Q: What does DFT (PBE) give for infinite-layer SrCuO₂ in P4/mmm?
A: The DOS near EF (about ±0.2 eV) is 0.185 states/eV per atom and the mean magnitude of the group velocity on the Fermi surface is 6.596 10⁵ m/s.

Q: What does DFT (PBE) give for MgZnO₂ in R3̄m ((0001) plane strained biaxially by -1.6%)?
A: The static dielectric constant is 16.

Task: estimate the PBE+D3(BJ) result for PtTe₂ in P3̄m1 (remark: doubtful).
Answer: mean magnitude of the group velocity on the Fermi surface 5.872 10⁵ m/s

Q: What does PET-OMat-S (machine-learned potential) give for Sn₂CdSeTe₂ in P2₁/m?
A: The wavenumber of the lowest-lying optical phonon at the Brillouin zone centre (negative if imaginary) is 32.03 cm⁻¹.